First-principles data

DFT (PBEsol) run on hexagonal BaCdOPo (No. 186), neutral vacant O site, 32-atom supercell, referenced to the pure elements finished: E_form = 3.5 eV
DFT (PBEsol) run on rhombohedral YAgAl4Ge2(10-10) (No. 166), 4.9 Å thin film finished: electronic DOS in a window of about ±0.2 eV centered on the Fermi energy = 0.638 states/eV per atom
DFT (LDA) run on tetragonal VTe4(100) (No. 124), 6.4 Å thin film finished: calculated E_gap = 0.0 eV
hybrid DFT (HSE06) run on orthorhombic Pt3Ni5 (No. 65) finished: maximum spin magnetic moment on a single atom = 1.340 μ_B
DFT (r2SCAN) run on rhombohedral ordered Cd0.8Hg0.2Se (No. 160) finished: hole effective mass (harmonic mean over directions) = 0.161 m_e
DFT (PBEsol) run on chalcopyrite copper gallium telluride, Ti substitutional on Cu, 1 out of 8 (remark: doubtful: the moment doesn't fit the electron count, so bands are partly filled on this k-mesh) finished: net spin magnetization integrated over the cell = 2.184 μ_B, maximum spin magnetic moment on a single atom = 1.306 μ_B
DFT (r2SCAN) run on rhombohedral Na2AgPbCl6 (No. 146), S substitutional on Cl (site 2 of 2), 1 out of 24 finished: electronic DOS in a window of about ±0.4 eV centered on the Fermi energy = 0.275 states/eV per atom
DFT (PBEsol) run on monoclinic Al6P5Sb(100) (No. 5), 11.8 Å thin film finished: conduction band minimum below the vacuum level = 4.6 eV
DFT (r2SCAN) run on La4Cu2O (I4/mmm), neutral La vacancy (next to 1 Cu and 1 O), 35-atom cell, from the pure elements finished: E_form = 2.0 eV
DFT (PBEsol) run on orthorhombic Hf6ReW2Pt3 (No. 65) finished: electronic DOS in a window of about ±0.4 eV centered on the Fermi energy = 0.608 states/eV per atom, arithmetic mean of the Voigt and Reuss shear moduli = 71.71 GPa, isotropic Young's modulus in the Voigt–Reuss–Hill (VRH) scheme = 192.1 GPa, maximum zone-centre phonon frequency ω_max of the modelled cell = 184.9 cm^-1, Hf2RePt–Hf2WPt mixing energy (P4/mmm endmembers as reference) = 1.613 meV per atom, polycrystalline Poisson's ratio ν (Hill average) = 0.340
DD-RSH-CAM run on hexagonal Ba2Mg2Sb2O (No. 194) finished: calculated max. energy gap near EF = 1.428 eV, calculated electronic gap between occupied and empty levels = 1.428 eV
hybrid DFT (HSE06) run on tetragonal ordered In0.5Ga0.25Al0.25As (No. 115), neutral vacant In site, 32-atom supercell, referenced to the pure elements (remark: doubtful: it includes the strain energy of another functional's geometry) finished: E_form = 4.3 eV
DFT (r2SCAN) run on tetragonal Ca2BeN2 (No. 139) finished: lattice parameter a = 3.552 Å, length of lattice vector c = 11.52 Å
DFT (PBEsol) run on tetragonal silver thioarsenate(100) (No. 121), 5.6 Å thin film finished: ionization potential (IP) = 5.8 eV
PBEsol0 run on monoclinic ordered Cd0.8Zn0.2Se0.8Te0.2 (No. 8), neutral vacant Se site (site 2 of 4), 30 atoms per supercell finished: calculated max. energy gap near EF = 2.458 eV, calculated electronic gap between occupied and empty levels = 2.458 eV
DFT (PBEsol) run on tetragonal La2IrPt3Si4 (No. 115), Pd substitutional on Pt (4-fold site), 1 out of 12 finished: ΔE_sub = 0.3 eV